First-principles data

TiTaGaN (P-6m2) by r2SCAN → colour CIELAB (L*) 77, colour CIELAB (a*) -1, colour CIELAB (b*) -4, colour CIELAB (C*) 4
orthorhombic TiSn2 intermetallic (Fddd) by r2SCAN → interband ε2 (0.5 eV) 67, interband ε2 (0.75 eV) 48, interband ε2 (1 eV) 39, interband ε2 (1.25 eV) 33, interband ε2 (1.5 eV) 27, interband ε2 (2 eV) 20
orthorhombic FeGeAsO (Pmc21) by r2SCAN → formation energy -0.4 eV per atom
Zr6CoZn (I4/mmm) by r2SCAN → unscreened plasma energy of free electrons 3.50 eV, least unscreened plasma energy over polarisations 2.57 eV, lowest plasmon 16.30 eV, plasmonic quality −ε1/ε2 at 633 nm 0.19, sunlight absorbed by an opaque piece 39 %, daylight through a 10 nm film 23 %
orthorhombic yttrium tin silicide (YSnSi) (Cmcm) by r2SCAN → mean Bader basin volume (Y) 16.4 Å³, mean Bader basin volume (Sn) 28.3 Å³, mean Bader basin volume (Si) 25.2 Å³
orthorhombic Sc6Ru5Pt intermetallic (Immm) by r2SCAN → states at the Fermi level 0.52 per eV per atom
DyCu6O8Cl (Fm-3m) by r2SCAN → volume 12 Å³ per atom
C6H8BKN4 (Cmc21) by r2SCAN+rVV10 shifted to the HSE06 gap → refractive index at 589 nm (along a) 1.71, refractive index at 589 nm (along b) 1.72, refractive index at 589 nm (along c) 1.68